DFT results

Compound	Space group	Functional	Volume per atom [Å³ per atom]
ordered Mg0.5Zn0.5Sc	Fm-3m, no. 225	PET-OMAD-S (machine-learned potential)	20.0